DFT results

r2SCAN+rVV10 gives a (100) slab of tetragonal USbTe [P4/nmm, tetragonal] (a half-occupied layer of USbTe termination above USbTe) a magnetization integrated within the sphere around each topmost U atom of 2.74 Bohr magnetons.
DFT (r2SCAN) gives a (013) slab of orthorhombic hexavanadium tridecaoxide (V$_{6}$O$_{13}$) [Fmmm, orthorhombic] (a half-occupied layer of O termination above O and O) a magnetization integrated within the sphere around each topmost V atom of 0.78 Bohr magnetons.